{"compound": "α-aluminium oxide", "space_group": "#167", "system": "nitrogen-carbon pair (N_{O}–C_{O}), charge +1, spin 1, about C1 symmetry, nucleus: Al with 5 O at 1.85 to 2.02 Å and 1 N at 2.05 Å, 2.71 Å from the atom with the most spin", "method": "DFT-HSE06", "remark": "the ground state is unsure; the isotropic part lacks core polarization", "a_iso(²⁷Al) [MHz]": 25.2, "axial part b of the aluminum-27 hyperfine interaction (A∥ = A_iso + 2b) [MHz]": 2.45}
{"compound": "aluminum nitride", "system": "nitrogen vacancy defect, charge 0, spin 1/2, about Cs symmetry, nucleus: Al with 4 N at 1.88 to 1.90 Å, 5.89 Å from the atom with the most spin, mean of 2 alike", "method": "PBEsol on HSE06 geometries", "remark": "the isotropic part lacks core polarization", "a_iso(²⁷Al) [MHz]": 10.5, "axial part b of the aluminum-27 hyperfine interaction (A∥ = A_iso + 2b) [MHz]": 1.08}